DFT results

According to rev-vdW-DF2, the surface step NH₂* + O* → NH* + OH* on the Al/Rh-terminated (110) face of RhAl (remark: this method missed its lab check) has an activation energy Ea (reference: reactants adsorbed separately) of 1.14 eV.

At the optB88-vdW//rev-vdW-DF2 level, the orthorhombic rhodium monosilicide (102) surface (Pnma, no. 62) (outer planes as cut: Si/Rh/Si/Rh at depths of 0.0/0.1/0.4/0.9 Å, axes: 5.6 × 3.1 × 6.4 Å) (remark: not checked against measurements) shows an E_surf of 2.53 J/m^2.

According to r2SCAN+rVV10//rev-vdW-DF2, chain-C6 adsorbed on Ir(211) (chain-C6: a chain of bare carbon atoms) (remark: the same calculation in rev-vdW-DF2 missed its lab check) has a formation energy (reference species: CH₄(g), H₂(g)) of 9.87 eV.

At the r2SCAN+rVV10 level, HfO₂ in the antipolar Pbca structure, dual-substituted on the cation sublattice with 12.5% Lu and 12.5% Nb (fully relaxed, single Hf₂₄Lu₄Nb₄O₆₄ SQS) shows a CN_eff(Lu) of 6.8, an average length of bonds to Lu of 2.222 angstrom, a CN_eff(Hf) of 6.8, an average length of bonds to Hf of 2.134 angstrom, a CN_eff(Nb) of 6.6 and an average length of bonds to Nb of 2.047 angstrom.

At the optB88-vdW//rev-vdW-DF2 level, O(ads) on Rh(111) predosed with O to 7.9 atoms per nm² (slab area 1.01 × 10⁻¹⁴ cm² per cell) (remark: the same calculation in rev-vdW-DF2 missed its lab check on clean surfaces) shows a formation energy (reference species: H₂O(g), H₂(g)) of 1.28 eV and an adsorption energy penalty vs. the clean surface (positive = weaker binding) of 1.13 eV.

At the HSE level, an interstitial N2 molecule in amorphous In-Ga oxide (In:Ga = 2:1) (Fermi level at the conduction band minimum, against N2 gas) (remark: a learned potential made the glass; not checked against measurements; without dispersion) shows a formation energy SD over void-adjacent sites (net charge 0) of 0.63 eV.

At the r²SCAN level, the Ru_Ir defect in cubic IrAl intermetallic (Pm-3m, no. 221) shows a defect relaxation volume (216-site supercell) of -1.4 Å3, a nearest defect atom–Al distance of 2.57 angstrom and a Bader net charge of the ruthenium atom forming the defect of -1.92 e.

According to ωB97X-D3(BJ), gaseous Pt(OAc)⁻ (singlet, rearranged, anion of: (acetato)platinum) has a ZPE correction of 1.383 eV, a harmonic frequency of the softest vibrational mode of 100 cm^-1 and a highest harmonic frequency ω_max of 3154 cm^-1.

According to RPBE//rev-vdW-DF2, the reaction AlCl2F* → AlCl2* + F* on Al/Ni-terminated NiAl(110) (remark: this method puts whole depositions too far uphill) has a reaction energy with each species adsorbed separately of 0.54 eV.

According to transition-state theory on ωB97M-V//r2SCAN+rVV10, the etch step (*Si)SiF3 + H2O(g) → *SiH + SiF3(OH)(g) (H2O breaking the last Si-Si back bond) on H-terminated Si(111) with one H per top-layer Si atom (periodic surface cell, 1.15 nm² in area) (remark: r2SCAN+rVV10 missed its lab check on barriers) has a log10 of the reaction rate per free site (s⁻¹) from the gas at 1 Torr and 25 °C of -21.0, a log10 of the reaction rate per free site (s⁻¹) from the gas at 1 Torr and 250 °C of -11.0, a log10 of the reaction rate per free site (s⁻¹) from the gas at 1 Torr and 600 °C of -5.5, a log10 of the rate constant (s⁻¹) from the adsorbed state at 25 °C of -14.6 and a log10 of the rate constant (s⁻¹) from the adsorbed state at 250 °C of -3.6.

At the TASK level, H interstitial near the SiO₂–Si(111) interface (depth of 5.3 Å in amorphous SiO₂ from interface 2, 1 O neighbor(s) in charge state +1, 1 Si neighbor(s) in charge state -1) (remark: one site in one model; one charge is only metastable; the same calculation in HSE06 missed its lab check) shows an Et − Ev (+1/0), Si of 1.17 eV.

According to RPBE//rev-vdW-DF2, the reaction Mo(CH2CHCH2)Cp(CO)2(g) + 9 H2O2(g) → Mo(s) + 10 CO2(g) + 14 H2(g) (remark: this method missed its lab check, putting depositions too far uphill) has a ΔE_rxn (electronic) of -24.95 eV, a ΔrG at 200 °C, pi = 1 bar for every gas of -35.29 eV, a ΔrG at 300 °C, pi = 1 bar for every gas of -36.90 eV and a ΔrG at 400 °C, pi = 1 bar for every gas of -38.53 eV.

At the LAK level, tetragonal YCu₄Al₈ intermetallic (I4/mmm, no. 139) (r²SCAN geometry) shows a vF (Fermi-surface average) of 7.20 ×10⁵ m/s.

According to r2SCAN+rVV10, a regular Si-N bond near the interface of nitrided SiO2 on 4H-SiC(11-20) (0.8 Å into the 4H-SiC from interface 1, total charge 0, reaction: among the atoms of Si-N + H2O, a step that breaks Si-O and O-H and forms Si-O, Si-O and N-H) (remark: one path at one site in one model; not checked against measurements) has an energy of the reaction-path starting point relative to the neutral site and H₂O at infinite separation of -0.23 eV and a ΔEFS vs. neutral site + H₂O(g) of 0.35 eV.

At the r²SCAN level, a free-standing 0.56 nm thick (111) film of PtAl (P213) (8 atomic layers, unlike faces with the top one Pt-terminated and cut 0.87 Å above the next Al layer, 300 K, current along [1-21]) (remark: not checked against measurements) shows a ballistic Landauer conductance per unit width at μ − EF = -0.2 eV of 3.37 G₀/nm, a ballistic Landauer conductance per unit width at μ − EF = -0.1 eV of 3.81 G₀/nm, a ballistic Landauer conductance per unit width at μ − EF = +0.1 eV of 2.41 G₀/nm and a ballistic Landauer conductance per unit width at μ − EF = +0.2 eV of 2.50 G₀/nm.

According to transition-state theory on HSE06-D3(BJ)//r2SCAN+rVV10, tetrakis(dimethylamido)hafnium adsorbed on a full inhibitor layer of 1,2,4-triazole (bound by triazole + NH2* → C2H2N3* + NH3; 3.4 per nm²) on amorphous Si₃N₄ with surface densities of 4.3 NH₂ and 4.3 NH per nm² (in-plane cell area 1.16 nm², pressure of the gas 10 Pa) (remark: not checked against measurements; one patch of a glass that a learned potential made; the slab has a lower form; with estimated vibrations) has a lg θeq for molecular adsorption at 250 °C, with no reactions considered of -9.3.

According to PBE0-D3(BJ)//ωB97X-D3(BJ), the gas-phase dissociation BH3(NHMe2) → BH3 + HNMe2 (remark: not checked against measurements) has a BDE at 0 K of 1.59 eV.

At the scalar-relativistic PBE0 level, an isolated F⁰–Bi⁰ atom pair (CM-frame energies, classical scattering off the repulsive wall of the lowest electronic state found) (remark: not checked against measurements) shows a momentum-transfer cross section at 100 eV of 3.55 Å², a momentum-transfer cross section at 300 eV of 2.17 Å², a momentum-transfer cross section at 1000 eV of 1.11 Å² and a momentum-transfer cross section at 3000 eV of 0.542 Å².

According to PBEsol on rescaled r2SCAN geometries, an isolated [110] nanowire with a diameter of 1.09 nm, made of cubic elemental tantalum (Im-3m, no. 229) (24-atom repeat unit, axial transport at 300 K) (remark: not checked against measurements; functionals differ widely on its moments) has a ballistic conductance at E − EF = -0.2 eV of 8.92 G₀, a ballistic conductance at E − EF = -0.1 eV of 11.2 G₀, a ballistic conductance at E − EF = +0.1 eV of 11.0 G₀ and a ballistic conductance at E − EF = +0.2 eV of 7.41 G₀.

According to optB88-vdW//rev-vdW-DF2, the loss of one H atom from adsorbed CH₃N(CH)CH₂ to the Ni(111) surface, leaving CH₃N(CH)CH* and H* (remark: the same calculation in rev-vdW-DF2 missed its lab check) has an intrinsic activation energy of the surface step, from the adsorbed reactant of 0.60 eV.

At the HSE06-D3(BJ) on r2SCAN+rVV10 geometries level, one He atom on free-standing graphene with a ten-atom hole (two fused rings) whose 8 rim atoms each carry one H (remark: r2SCAN+rVV10 missed its lab check on the few such cases measured; partly strain, at r2SCAN+rVV10's lattice constant) shows a permeation transition-state energy relative to the gas phase of 0.058 eV and a translocation barrier measured from the physisorption minimum of 0.082 eV.

According to r2SCAN with semicore states, an O atom (bonded to 2 Ga and 2 Zn at 1.87 to 2.11 Å) in non-crystalline InGaZnO₄ formed by cooling at 3 kelvin per picosecond (pristine structure from quench run 1) (remark: such values missed their lab check; a learned potential made the glass) has a C_Q(¹⁷O) of 4.87 MHz.

According to scalar-relativistic CCSD(T), an isolated pair of neutral Si and Cs atoms (lowest electronic state found, head-on collision, by centre-of-mass energy) (remark: not checked against measurements) has a distance of closest approach at 1 eV of 2.311 angstrom, a distance of closest approach at 3 eV of 2.068 angstrom, a distance of closest approach at 10 eV of 1.758 angstrom, a distance of closest approach at 30 eV of 1.463 angstrom, a distance of closest approach at 100 eV of 1.123 angstrom and a distance of closest approach at 300 eV of 0.822 angstrom.

According to HSE06 on r2SCAN geometries, an O atom (bonded to 2 In and 1 Zn; 3.26 Å from the defect) at interstitial H (charge -1; as H on metal; nearest metals Zn at 1.6 Å, In at 2.0 Å, Zn at 3.0 Å, Ga at 3.1 Å and Zn at 3.2 Å) in amorphous In-Ga-Zn oxide (In:Ga:Zn = 5:1:6) (remark: such values missed their lab check; a learned potential made the glass; usually not the lowest form at this charge) has a C_Q(¹⁷O) of 4.05 MHz.